r²SCAN predicts that Cd$_3$Sr$_4$Si$_5$ [P$\bar{6}$m2] has a phonon-limited resistivity at 300 K along the best direction in r2SCAN, with any correction for spin-orbit coupling of 34.06 μΩ cm.
r²SCAN gives GaRhSc$_2$ [Fm$\bar{3}$m] (spin-orbit: if heavy) a phonon-limited resistivity at 300 K along the best direction in r2SCAN, with any correction for spin-orbit coupling of 24.63 μΩ cm, a ratio of the highest to the lowest resistivity by direction in r2SCAN, with any correction for spin-orbit coupling of 1.00, a phonon-limited resistivity at 77 K by Ziman's formula in r2SCAN, with any correction for spin-orbit coupling of 5.10 μΩ cm, a rise of the phonon-limited resistivity with temperature at 300 K in r2SCAN, with any correction for spin-orbit coupling of 0.347 % per K, a Drude lifetime of the electrons at 300 K in r2SCAN, with any correction for spin-orbit coupling of 7.1 fs and a plasma energy in r2SCAN of 5.29 eV.
r²SCAN predicts that ZnCa$_2$Si [Amm2] (spin-orbit: if heavy) has a phonon-limited resistivity at 300 K along the best direction in r2SCAN, with any correction for spin-orbit coupling of 27.86 μΩ cm, a ratio of the highest to the lowest resistivity by direction in r2SCAN, with any correction for spin-orbit coupling of 1.88, a phonon-limited resistivity at 77 K by Ziman's formula in r2SCAN, with any correction for spin-orbit coupling of 5.24 μΩ cm, a rise of the phonon-limited resistivity with temperature at 300 K in r2SCAN, with any correction for spin-orbit coupling of 0.364 % per K, a Drude lifetime of the electrons at 300 K in r2SCAN, with any correction for spin-orbit coupling of 18.1 fs and a plasma energy in r2SCAN, with any correction for spin-orbit coupling of 2.79 eV.
r²SCAN predicts that DyP [Fm$\bar{3}$m] has a phonon-limited resistivity at 300 K along the best direction in r2SCAN, with any correction for spin-orbit coupling of 30.01 μΩ cm.
r²SCAN predicts that Al$_2$Nb$_3$ZrC$_2$ [P3m1] has a phonon-limited resistivity at 300 K along the best direction in r2SCAN, with any correction for spin-orbit coupling of 22.91 μΩ cm.
r²SCAN gives ScZr3N4 [Pm-3m] a phonon-limited resistivity at 300 K along the best direction in r2SCAN, with any correction for spin-orbit coupling of 12.72 μΩ cm.
r²SCAN gives La2Pd4GaGe3 [P4mm] (spin-orbit: if heavy) a phonon-limited resistivity at 300 K along the best direction in r2SCAN, with any correction for spin-orbit coupling of 52.25 μΩ cm, a ratio of the highest to the lowest resistivity by direction in r2SCAN, with any correction for spin-orbit coupling of 1.46, a phonon-limited resistivity at 77 K by Ziman's formula in r2SCAN, with any correction for spin-orbit coupling of 14.39 μΩ cm, a rise of the phonon-limited resistivity with temperature at 300 K in r2SCAN, with any correction for spin-orbit coupling of 0.343 % per K, a Drude lifetime of the electrons at 300 K in r2SCAN, with any correction for spin-orbit coupling of 4.0 fs and a plasma energy in r2SCAN of 4.29 eV.
r²SCAN predicts that Ti$_3$GeO [Cmcm] has a phonon-limited resistivity at 300 K along the best direction in r2SCAN, with any correction for spin-orbit coupling of 37.15 μΩ cm.